Calculated properties

Calculations on Cu<sub>3</sub>P (copper(I) phosphide) (I-43d) with DFT (r2SCAN) yield a modulus of elasticity in shear of 51 GPa and a Young's modulus of 136 GPa. Calculations on Au<sub>4</sub>Sb<sub>4</sub>P<sub>8</sub>BrF<sub>47</sub> (P1) with HSE06+D3 yield a theoretical lowest direct bandgap of 4.75 eV and a D<sub>calc</sub> of 3.91 g/cm³. With hybrid DFT (HSE06), we obtain for CaPbSn2O6 (Pmc21) a net magnetic moment μ of 0.00 μB/atom. With DFT (r2SCAN), we obtain for Ca<sub>4</sub>Sc<sub>7</sub>HfZr<sub>4</sub>AsS<sub>23</sub> (P1) a ΔH<sub>f</sub> of -2.08 eV atom⁻¹. With r²SCAN+rVV10, we obtain for a neutral vacant Se site in Ra<sub>3</sub>SnSi<sub>3</sub>Se (Cc) a vacancy-induced change in total magnetic moment of 0.51 μB. Calculations on MgZnBe<sub>2</sub>O<sub>4</sub> (Pc) with hybrid DFT (HSE06) yield a theoretical lowest direct bandgap of 5.62 eV. Calculations on PdPtS<sub>4</sub> (P2<sub>1</sub>/c) with HSE06 with spin-orbit coupling yield a theoretical band gap of 1.16 eV. With DFT (r2SCAN), we obtain for a neutral vacant Ti site in BiTiRuO<sub>6</sub> (P312) (titanium-rich environment) a defect formation enthalpy ΔH<sub>f</sub> of 11.81 eV. With r²SCAN+rVV10, we obtain for Cs<sub>2</sub>PbSe<sub>2</sub> (P2<sub>1</sub>/c) a V/N of 41.1 Å³ per atom. With r²SCAN+rVV10, we obtain for MgHg<sub>3</sub>Se<sub>4</sub> (P-43m) a D<sub>calc</sub> of 6.93 g/cm³, an energy above the convex hull of competing phases of 37 meV/atom and a cohesive energy of 2.38 eV atom⁻¹. Calculations on AlGeH3CO3 (R-3) with hybrid DFT (HSE06) yield a theoretical lowest direct bandgap of 6.00 eV. With DFT (r2SCAN), we obtain for HfW<sub>2</sub>O<sub>6</sub> (P2<sub>1</sub>/c) a modulus of elasticity in shear of 126 GPa and a Young's modulus of 327 GPa.